Simulation summary

Within r²SCAN, tetragonal La3Mn2N6 [I4/mmm, No. 139] is found to have a D(EF) of 0.35 per eV per atom. Within r²SCAN, Zr3Cu4Ge4 [Immm] is found to have a plasma frequency ωp of 3.41 eV, a r.m.s. Fermi speed of 4.01 ×10⁵ m/s, a figure of merit ρ0λ of 18.7 ×10⁻¹⁶ Ω m², a minimum unscreened plasma frequency of 3.08 eV, a largest intraband plasma frequency of 3.85 eV and a figure of merit ρλ along the optimal transport axis of 14.6 ×10⁻¹⁶ Ω m². C16H20Mo6N6O22Zn [P-1] was studied in r2SCAN+rVV10, where its elastic stiffness C24 equals -21.3 GPa, its elastic stiffness C25 equals 8.9 GPa, its elastic stiffness C26 equals -10.8 GPa, its elastic stiffness C34 equals -20.2 GPa, its elastic stiffness C35 equals 2.3 GPa and its elastic stiffness C36 equals -8.9 GPa. Within r²SCAN, orthorhombic Cr2FeMn [Pmmm, No. 47] is found to have a number of electrons in occupied 3d states per Cr atom of 5.1, a DOS-weighted average of E − EF over occupied Cr 3d states of -2.64 eV, a number of electrons in occupied 3d states per Mn atom of 5.7, a DOS-weighted average of E − EF over occupied Mn 3d states of -3.08 eV, a number of electrons in occupied 3d states per Fe atom of 6.9 and a DOS-weighted average of E − EF over occupied Fe 3d states of -2.11 eV.